DFT results

| Crystal | Symmetry | Method | Volume [Å³ per atom] |
|---|---|---|---|
| Ba₂Zn | C2/m | SG4 | 40.5 |
| ScRhNiIn | F4̄3m | LAK | 16.7 |
| LaRhSn₃ | I4mm | PET-OMAD-S (machine-learned potential) | 24.3 |
| Al4NP2As | P-4m2 | GFN1-xTB (tight binding) | 19.0 |